{"formula": "O vacancy decorated with 2 F atoms in the interfacial region of amorphous SiO2 on monolayer MoS2", "case": "1.8 Å into the amorphous SiO2 from interface 1", "xc": "r²SCAN+rVV10", "remark": "one site in one model; shallow levels aren't counted", "stable charge across the gap of monolayer MoS2 [e]": 0.00}